low-density a-InGaZnO$_4$ (ρ = 5.24 g/cm³), O atom (of a hydroxyl; neighbours Zn at 1.96 Å (which has 3 O), Zn at 2.16 Å (5 O), In at 2.22 Å (3 O); H at 0.984 Å; 0.98 Å from the defect) at interstitial H (charge -1; as a hydroxyl; nearest metals Zn at 2.3 Å, Zn at 2.6 Å, In at 2.9 Å, In at 3.0 Å and In at 3.3 Å); r2SCAN (remark: such values missed their lab check; a learned potential made the glass; metals trap two of the electrons, and in HSE06 such forms are almost never as stable as charge +1); ¹⁷O C_Q -4.87 MHz; quadrupolar asymmetry 0.36